Calculated properties

r2SCAN meta-GGA gives chalcopyrite MgSiAs2 (I-42d) a Fröhlich coupling constant αh of 0.23 and an electron Fröhlich coupling constant of 0.24.

r²SCAN + spin-orbit coupling predicts that conduction electrons in ZnSiP (C2/m) (remark: The undoped crystal's own electrons and holes change the coefficient by 10 μV/K or more up to 10¹⁹ per cm³ at 300 K, up to 10¹⁹ at 600 K and up to 10²⁰ at 900 K, and the second set's often at heavier doping and lower temperature too. Those values hang on the overlap, and on giving electrons and holes the same relaxation time. r2SCAN can close a real gap. HSE06 gives these bands a gap of 0.37 eV) has a S (600 K, doping 1e+18 cm⁻³) of -24 uV/K, a S (600 K, doping 1e+19 cm⁻³) of -57 uV/K, a S (600 K, doping 1e+20 cm⁻³) of -121 uV/K and a S (600 K, doping 1e+21 cm⁻³) of -83 uV/K.